Calculated properties

| compound | space group | system | experiment | method | remark | result |
|---|---|---|---|---|---|---|
| ScIrNiGa | P63mc | - | - | DFT (r2SCAN) | - | electronic density of states near the Fermi level (within about 0.2 eV) 0.556 states/eV per atom |
| CB₄Cl₆O | R3m | +4.5% shear, axes [0001] and [112̄0] | - | rev-vdW-DF2 | doubtful: the result may have an error that comes from the set-up or the analysis | average electron effective mass 3.00 m_e |
| YRu | Pm-3m | -2.25% uniaxial strain along [111] | - | WC | - | electronic density of states near the Fermi level (within about 0.2 eV) 0.866 states/eV per atom; mean Fermi speed 5.476 10⁵ m/s; strain-induced change in total energy 3.478 meV/atom; σ_uniaxial (tensile > 0) -2.850 GPa |
| CdGeP₂ (cadmium germanium phosphide) | Cm | - | CdGeP2 (chalcopyrite, I-42d): band gap 1.8 eV (298 K) | hybrid DFT (HSE06) | - | calculated E_gap 0.00 eV |
| Pt₂TiS₂Se₄ | P3m1 | at 1 GPa | - | r2SCAN+D3(BJ)-ATM | - | electronic density of states near the Fermi level (within about 0.2 eV) 0.223 states/eV per atom |
| Pt₂RuTi₃Si₃ | P3m1 | - | - | MACE-MPA-0 (machine-learned potential) | - | lowest optical-branch frequency at the BZ center (negative for an imaginary mode) 43.30 cm^-1 |
| ordered CdSe₀.₅Te₀.₅ | P3m1 | - | - | SG4 | - | C33 72.94 GPa; C44 11.21 GPa; νH 0.366; polycrystalline longitudinal sound velocity 3.314 km/s; transverse sound velocity vt of the polycrystalline aggregate 1.525 km/s; Debye temperature (elastic) 162.5 K |
| AuRb₂Cs₃SbAs | R3m | - | - | hybrid DFT (HSE06) | - | E_f -0.47 eV per atom |
| As₂Ir₂O₇ | Fd3̄m | - | - | MACE-MPA-0 (machine-learned potential) | - | polycrystalline longitudinal sound velocity 5.639 km/s; transverse sound velocity vt of the polycrystalline aggregate 2.963 km/s; Debye temperature (elastic) 439.4 K |
| Cu₃V₄InO₁₂ | Im3̄ | - | - | DFT (PBEsol) | - | electronic density of states near the Fermi level (within about 0.4 eV) 0.406 states/eV per atom; DOS spin polarization near EF 27.02 %; G_VRH 97.29 GPa; E_Hill 255.7 GPa; C11 394.2 GPa; C12 146.3 GPa |
| CdPb₃S₂Se₂ | R3m | (112̄0) biaxial strain, ε = -0.75% | - | r2SCAN+rVV10 | doubtful | average electron effective mass 0.18 m_e |
| CaSnO3 | P4/mbm | on the lattice of CaZrO3 | - | hybrid DFT (HSE06) | - | average nearest-neighbor distance ⟨dNN⟩ 2.156 Å; average nearest-neighbor distance at the 6-coordinate Sn site 2.068 Å |